Crystal  Symmetry  System  Functional  G [GPa]  Elastic modulus (E) [GPa]
orthorhombic RbCuO2  Cmcm, no. 63  nonmagnetic calculation  r2SCAN  16  42
cubic EuPtH3  Pm-3m, no. 221  -  r2SCAN  41  109
IrAu3Zn5  I4mm  -  r2SCAN  35  96
Rb3Mg2HgBi3  Cmme  -  r2SCAN+rVV10  11  29
NaPt2Cu3  P6/mmm  -  r2SCAN  58  152
α-chromium oxyhydroxide  R3m, no. 160  -  r2SCAN+U  53  140
triclinic LiBe3BO5  P1, no. 1  -  r2SCAN  144.3  349
orthorhombic EuAuIn4  Cmcm, no. 63  -  r2SCAN  26  67